First-principles data

According to r²SCAN, an O atom (bonded to 2 In and 1 Ga; 3.83 Å from the defect) at an O vacancy (charge +2; the missing O was bonded to 2 In and 1 Ga; nearest metals In at 2.3 Å, In at 2.5 Å, Ga at 3.0 Å, In at 3.2 Å and Ga at 3.4 Å) in amorphous InGaZnO4 (remark: not checked against measurements; a learned potential made the glass; without the cell's charged background, about 0.2 eV higher per unit of positive charge; with the core hole its sign may differ) has an initial-state O 1s core-level shift (CLS) from the mean O binding energy in the defect-free film of -0.21 eV and a defect-induced initial-state shift in the O 1s binding energy of the same atom of -0.01 eV.